Computed values

Within PBE+D3, hexagonal LiBaBi (P-62m, hexagonal) (uniaxial strain ∥ [0001]: +1%) is found to have a lowest optical phonon at the zone centre (negative if imaginary) of 43.44 cm⁻¹.
Within DFT (PBEsol), monoclinic ZrTi3Si3Ge (Pm, monoclinic) (-3% equibiaxial strain in (001)) is found to have a lattice constant a of 4.939 Å, a lattice constant b of 3.531 Å, a lattice constant c of 7.305 Å, a density of 5.407 g/cm³, a mean distance to the nearest neighbour of 2.464 Å and a shortest distance from Zr to its first shell of neighbours of 2.569 Å.